DFT results

We ran rVV10 on BaAu4As2 (C2/m) (remark: doubtful: it includes the strain energy of another functional's geometry) and found that its energy of formation is -0.31 eV per atom.
When Mo2Sb3 (C2/m, #12) is calculated with DFT (PBEsol), the energy of formation is -0.03 eV per atom.
When Ga6In2As7Sb (Cm, #8) is calculated with DFT (PBEsol), the energy of formation is -0.23 eV per atom.
When Y5TeSe5 (C2/m, #12) is calculated with SevenNet-0 (machine-learned potential), the energy of formation is -1.76 eV per atom.
When Ca2HfO4 (Pbam, #55) is calculated with SOGGA11, the energy of formation is -2.83 eV per atom.
When Sb4Te4Se3S (P1, #1) is calculated with DFT (PBEsol), the energy of formation is -0.12 eV per atom.
We ran r2SCAN meta-GGA on Co3Ga2Al2 (R-3m, #166) and found that its energy of formation is -0.31 eV per atom.
When TaRu3Ge2 (P4/mmm, #123) is calculated with HSE06 hybrid DFT (remark: doubtful: it includes the strain energy of another functional's geometry), the energy of formation is -0.44 eV per atom.
We ran HSE06 hybrid DFT on TiTaNb2C3 (R3m, #160) (remark: doubtful: it includes the strain energy of another functional's geometry) and found that its energy of formation is -0.76 eV per atom.
We ran vdW-DF3-opt1 on SrRuPF (P4/nmm, #129) (remark: doubtful: it includes the strain energy of another functional's geometry) and found that its energy of formation is -2.17 eV per atom.
When Nb8Pt (I4/mmm, #139) is calculated with SevenNet-l3i5 (machine-learned potential), the energy of formation is -0.15 eV per atom.
We ran MS-PBEl on HfTaAg (P4/nmm, #129) (remark: doubtful: it includes the strain energy of another functional's geometry) and found that its energy of formation is -0.08 eV per atom.
We ran vdW-DF2 on Y6Lu2O (Fm-3m, #225) (remark: doubtful: it includes the strain energy of another functional's geometry) and found that its energy of formation is -0.65 eV per atom.
When BaCaAl4Se4Te4 (C222, #21) is calculated with HSE06 hybrid DFT, the energy of formation is -1.20 eV per atom.
We ran SevenNet-l3i5 (machine-learned potential) on dichromium carbide (I4/mcm, #140) and found that its energy of formation is -0.13 eV per atom.
When Ti3MnO8 (Cm) is calculated with DFT (PBEsol), the energy of formation is -2.75 eV per atom.